Crystal & Space group & Functional & Remark & E$_{form}$ [eV per atom] \\
\hline
Ba2NiZnAs2 & P-6m2 & DFT-HSE06 & doubtful: it includes the strain energy of another functional's geometry & -0.83 \\
As$_3$GaIn$_3$P & R3m, rhombohedral & r2SCAN+D4 & doubtful: it includes the strain energy of another functional's geometry & -0.35 \\
SnTi$_2$ & P$\bar{6}$2m, hexagonal & PET-OMat-S (machine-learned potential) & - & -0.21 \\
CInNbV & P$\bar{3}$m1, trigonal & DFT-r2SCAN & - & -0.49 \\